Within DFT (PBEsol), AlNiRuTi (F$\bar{4}$3m, No. 216) (remark: without LO-TO splitting) is found to have a highest zone-center phonon of 327 cm⁻¹. Within PET-OMAD-S (machine-learned potential), ordered W$_{0.5}$Mo$_{2.5}$Nb (I4/mmm, No. 139) (remark: without LO-TO splitting) is found to have a highest zone-center phonon of 269 cm⁻¹. γ′-Ni$_{3}$Ti was studied in BEEF-vdW (remark: without LO-TO splitting), where its highest zone-center phonon equals 266 cm⁻¹. Al$_{3}$GaN$_{3}$Sb (Cm, No. 8) was studied in r2SCAN meta-GGA (remark: without LO-TO splitting), where its highest zone-center phonon equals 856 cm⁻¹. Within DFT (PBEsol), CdHg2SeTe2 (P3m1) (remark: without LO-TO splitting) is found to have a highest zone-center phonon of 165 cm⁻¹. Within PET-OMat-S (machine-learned potential), Al$_{3}$Au$_{4}$ (I4/mmm, No. 139) (remark: without LO-TO splitting) is found to have a highest zone-center phonon of 336 cm⁻¹. Within PET-OMAD-S (machine-learned potential), ordered InAs$_{0.4}$Sb$_{0.6}$ (R3m, No. 160) (remark: without LO-TO splitting) is found to have a highest zone-center phonon of 208 cm⁻¹. BaAl2SiSe6 (P1) (+2.4% biaxial strain in the (010) plane, other dimensions held) was studied in r2SCAN meta-GGA (remark: without LO-TO splitting), where its highest zone-center phonon equals 433 cm⁻¹. BHg$_{2}$KS$_{2}$Se$_{2}$ (Pmn2$_{1}$, No. 31) was studied in r2SCAN meta-GGA (remark: without LO-TO splitting), where its highest zone-center phonon equals 651 cm⁻¹. Within SevenNet-l3i5 (machine-learned potential), TiZnAl2 (I4/mmm) (remark: without LO-TO splitting) is found to have a highest zone-center phonon of 321 cm⁻¹. Ba2SmZrO6 (C2/m) was studied in MACE-MPA-0 (machine-learned potential) (remark: without LO-TO splitting), where its highest zone-center phonon equals 655 cm⁻¹. Within PET-OMAD-S+D3(BJ) (machine-learned potential), HfS$_{2}$Se$_{4}$Zr$_{2}$ (P3m1, No. 156) (remark: without LO-TO splitting) is found to have a highest zone-center phonon of 330 cm⁻¹. Within PET-OMAD-S (machine-learned potential), AsGa$_{6}$P$_{4}$Sb (P3m1, No. 156) (remark: without LO-TO splitting) is found to have a highest zone-center phonon of 360 cm⁻¹. Within r2SCAN meta-GGA, Hg2MgSeTe2 (Imm2) (at 3 GPa) (remark: without LO-TO splitting) is found to have a highest zone-center phonon of 304 cm⁻¹. Within HSE06 hybrid DFT, AlPt (P4/mmm) (remark: without LO-TO splitting) is found to have a highest zone-center phonon of 219 cm⁻¹. Within DFT (PBEsol), Cl$_{3}$K (R$\bar{3}$m, No. 166) (remark: without LO-TO splitting) is found to have a highest zone-center phonon of 275 cm⁻¹. CHf$_{3}$O$_{2}$ (Immm, No. 71) (on the lattice of Hf3CN2) was studied in MACE-MPA-0 (machine-learned potential) (remark: without LO-TO splitting), where its highest zone-center phonon equals 568 cm⁻¹. Within DFT (PBEsol), Bi$_{2}$CdSi (I$\bar{4}$2d, No. 122) (+2% uniaxial strain along [100], other dimensions held) (remark: without LO-TO splitting) is found to have a highest zone-center phonon of 288 cm⁻¹. Within PET-MAD-S 1.6 (machine-learned potential), TiMoSi (Ima2) (remark: without LO-TO splitting) is found to have a highest zone-center phonon of 423 cm⁻¹. MoTa$_{2}$ (P$\bar{3}$m1, No. 164) was studied in EAM (force field) (remark: without LO-TO splitting), where its highest zone-center phonon equals 213 cm⁻¹. Within HSE06 hybrid DFT, GaInS$_{2}$Se (Cm, No. 8) (+1.5% biaxial strain in the (001) plane) (remark: without LO-TO splitting) is found to have a highest zone-center phonon of 327 cm⁻¹. Within r2SCAN meta-GGA, Cd$_{3}$S$_{2}$Se$_{4}$Zn$_{3}$ (P3m1, No. 156) (-1.6% uniaxial strain along [1-100]) (remark: without LO-TO splitting) is found to have a highest zone-center phonon of 322 cm⁻¹. BaMgBiH (P4/nmm) was studied in SevenNet-l3i5 (machine-learned potential) (remark: without LO-TO splitting), where its highest zone-center phonon equals 773 cm⁻¹. Y2CuGa (Fm-3m) was studied in HSE06 hybrid DFT (remark: without LO-TO splitting), where its highest zone-center phonon equals 163 cm⁻¹. Within r2SCAN meta-GGA, Ag$_{3}$Cu (I4/mmm, No. 139) (remark: without LO-TO splitting) is found to have a highest zone-center phonon of 181 cm⁻¹. Within DFT (PBEsol), CoGeTa (P4/nmm, No. 129) (+1.5% uniaxial strain along [001]) (remark: without LO-TO splitting) is found to have a highest zone-center phonon of 325 cm⁻¹. Within SevenNet-l3i5 (machine-learned potential), GePt$_{2}$SiTi$_{2}$ (P$\bar{4}$m2, No. 115) (remark: without LO-TO splitting) is found to have a highest zone-center phonon of 279 cm⁻¹. Within DFT (PBEsol), BaMg$_{3}$Te$_{4}$ (P4/mmm, No. 123) (remark: without LO-TO splitting) is found to have a highest zone-center phonon of 294 cm⁻¹. Within rVV10, HfZrSe3Te (P3m1) (+2% biaxial strain in the (0001) plane) (remark: without LO-TO splitting) is found to have a highest zone-center phonon of 225 cm⁻¹. Within DFT (PBEsol), C$_{2}$HfMo$_{2}$N (P3m1, No. 156) (remark: without LO-TO splitting) is found to have a highest zone-center phonon of 649 cm⁻¹. ordered LiCl$_{0.75}$Br$_{0.25}$ (Pm$\bar{3}$m, No. 221) (-1.2% biaxial strain in the (001) plane) was studied in DFT (PBEsol) (remark: without LO-TO splitting), where its highest zone-center phonon equals 327 cm⁻¹. Within PET-OMat-S (machine-learned potential), As$_{3}$GaIn$_{3}$Sb (Pm, No. 6) (+1.5% uniaxial strain along [001], other dimensions held) (remark: without LO-TO splitting) is found to have a highest zone-center phonon of 207 cm⁻¹.